PdIrHfSc (F4̄3m) was studied in HSE06 (remark: doubtful: it includes the strain energy of another functional's geometry), where its formation energy from the elements equals -1.05 eV atom⁻¹.

Within PBEsol, MnCoCdSi (P4mm) is found to have a formation energy from the elements of -0.18 eV atom⁻¹.

Within r2SCAN+rVV10, Zr6C3O2 (C2/m) (remark: doubtful: it includes the strain energy of another functional's geometry) is found to have a formation energy from the elements of -1.76 eV atom⁻¹.

FeCrLa₂B₈ (Amm2) was studied in TM (remark: doubtful: it includes the strain energy of another functional's geometry), where its formation energy from the elements equals -0.48 eV atom⁻¹.

Al₂Pt₄YMg (R3̄m) was studied in r2SCAN+D3(BJ)-ATM (remark: doubtful: it includes the strain energy of another functional's geometry), where its formation energy from the elements equals -1.09 eV atom⁻¹.

Rh₃Nb (Pm3̄m) was studied in r2SCAN+rVV10, where its formation energy from the elements equals -0.58 eV atom⁻¹.

CoSrTeO₅ (C2/c) was studied in r2SCAN, where its formation energy from the elements equals -1.77 eV atom⁻¹.

Within r2SCAN, Mo₂Ba₄S₅O₃ (C2/m) is found to have a formation energy from the elements of -2.03 eV atom⁻¹.

Within PBEsol+D3, Ga₄Se₃S (Cm) (remark: doubtful: it includes the strain energy of another functional's geometry) is found to have a formation energy from the elements of -0.60 eV atom⁻¹.

Cu₂MgSiS₄ (I4̄2m) was studied in HSE06, where its formation energy from the elements equals -0.86 eV atom⁻¹.

Zr₅C₄N (Immm) was studied in PBEsol, where its formation energy from the elements equals -1.17 eV atom⁻¹.

Pd₆TiHf₂Mg₃ (Cmmm) was studied in PBEsol, where its formation energy from the elements equals -0.66 eV atom⁻¹.

Within r2SCAN, SnBe₂SiSb₄ (I4̄) is found to have a formation energy from the elements of 0.02 eV atom⁻¹.

NbMoW4CN5 (Pm) was studied in PET-MAD-S 1.6 (machine-learned potential), where its formation energy from the elements equals -0.42 eV atom⁻¹.

Within r2SCAN, Al₃Ni₃Fe₂ (Amm2) (remark: doubtful) is found to have a formation energy from the elements of -0.44 eV atom⁻¹.

Al₄Cu₄WTa₃ (Cm) was studied in AM05 (remark: doubtful: it includes the strain energy of another functional's geometry), where its formation energy from the elements equals -0.22 eV atom⁻¹.

Within PBEsol, LuNbO4 (P2/c) is found to have a formation energy from the elements of -3.24 eV atom⁻¹.

Within r2SCAN, Hg₃Te₂Se (Pm) is found to have a formation energy from the elements of -0.20 eV atom⁻¹.

Na2SnGeF4Br2 (Pm) was studied in r2SCAN, where its formation energy from the elements equals -2.14 eV atom⁻¹.

BaLaPd2P2 (P-3m1) was studied in PBEsol, where its formation energy from the elements equals -1.19 eV atom⁻¹.

Within rev-vdW-DF2, Nb₄TaGe₃ (I4/mcm) (remark: doubtful: it includes the strain energy of another functional's geometry) is found to have a formation energy from the elements of -0.42 eV atom⁻¹.

HgSn₅Se₆ (C2/m) was studied in BEEF-vdW (remark: doubtful: it includes the strain energy of another functional's geometry), where its formation energy from the elements equals -0.35 eV atom⁻¹.

Within optB88-vdW, AuSr₂ (Pnnm) (remark: doubtful: it includes the strain energy of another functional's geometry) is found to have a formation energy from the elements of -0.61 eV atom⁻¹.

IrGa2 (P-62m) was studied in LDA (remark: doubtful: it includes the strain energy of another functional's geometry), where its formation energy from the elements equals -0.35 eV atom⁻¹.